## MgO, titanium–aluminum complex (Ti<sub>Mg</sub>–Al<sub>Mg</sub>), charge +1, spin 1, about C2v symmetry, nucleus: Mg with 6 O at 2.09 to 2.30 Å, 2.98 Å from the atom with the most spin, mean of 2 alike
PBEsol on HSE06 geometries results
remark: the isotropic part lacks core polarization
isotropic part of the ²⁵Mg hyperfine tensor: -0.36 MHz
b(²⁵Mg) = (A∥ − a)/2: -0.22 MHz